formula & space group & case & theory & remark & result \\
\hline
NiW2B2 & Immm & r2SCAN structure, axes a < b < c & LAK + Boltzmann transport with a constant mean free path & not checked against measurements & transverse orbital magnetoresistance ratio averaged over three axes for field times mean free path of 100 T nm 3.3 %; transverse orbital magnetoresistance ratio averaged over three axes for field times mean free path of 1000 T nm 80 %; longitudinal orbital magnetoresistance Δρ/ρ at Bℓ = 100 T nm, averaged over three axes 1.5 %; longitudinal orbital magnetoresistance Δρ/ρ at Bℓ = 1000 T nm, averaged over three axes 30 % \\
MoN & Pnma & vacancy-mediated migration of Cu, on Mo's site, paired with a vacancy of Mo, axes b < c < a & RPBE on r2SCAN geometries & the same calculation in r2SCAN missed its lab check; the perfect host can distort, which makes this less sure; a structure wasn't relaxed in its final electronic state & activation energy for diffusion with a frozen-in vacancy concentration 2.26 eV \\
gaseous Ta(NMe2)3⁻ & - & anion of: tris(dimethylamido)tantalum & ωB97M-V//ωB97X-D3(BJ) & the ion is at best metastable & 2S+1 (ground state) 2 \\
the reaction RuF5* + Al* → RuF4* + AlF* on Ru(0001) & - & - & RPBE//rev-vdW-DF2 & further bonds break past the saddle & Ea relative to separately adsorbed reactants 0.15 eV \\
NiSi2 & Fm-3m & randomly placed Si atoms on Ni sites, 12.1 per 100 lattice sites, or 36% of the Ni sites, atoms at rest, averaged over directions & LDA + Kubo-Greenwood on PBEsol geometries & not checked against measurements; the lattice partly rebuilt itself on relaxing; a cell changed shape, which a film might not allow & ρ0 108 μΩ cm; ρ_res/c (c = defect concentration) 8.9 μΩ cm per % of sites \\
amorphous multicomponent oxide with In, Ga and Zn cations in a mole ratio of 3:2:1 & - & O atom (bonded to 3 In and 1 Zn at 1.89 to 2.44 Å), defect-free, quenched sample 2 & r2SCAN with semicore states & such values missed their lab check; a learned potential made the glass & oxygen-17 quadrupolar coupling C_Q 3.86 MHz \\
ScOs2 & P63/mmc & - & r2SCAN + Boltzmann transport & this method missed its lab check; the mean free path is too short for Boltzmann transport to be reliable & phonon-limited electron mean free path at 295 K along the a axis, calculated as ρλ divided by the phonon-limited resistivity 1.67 nm; phonon-limited electron mean free path at 295 K along the c axis, calculated as ρλ divided by the phonon-limited resistivity 1.66 nm; current-weighted electron mean free path along the a axis at 295 K 1.97 nm; current-weighted electron mean free path along the c axis at 295 K 1.90 nm \\
copper on the Co sublattice at the Σ11 (113)[1-10] symmetric tilt grain boundary in fluorite CoSi2 & - & 1.07 solute atoms per nm² & PBEsol + Landauer transport & the same calculation in r2SCAN missed its lab check on pure metals' clean boundaries; the solute hardly binds there; the solute's site lies off the boundary plane; may not be converged & excess specific resistance relative to the clean boundary -0.13 fΩ m²; RA product 1.75 fΩ m²; mean electron reflection probability 58.6 %; Landauer conductance per unit area 0.3357 ×10¹⁵ S/m² \\